* BaCa2Ni4Si4Sr (#107): OFR2 atomic volume 22 A^3/atom
* Cu2CdSnTe2S2 (Fmm2): PET-OMat-S (machine-learned potential) atomic volume 26 A^3/atom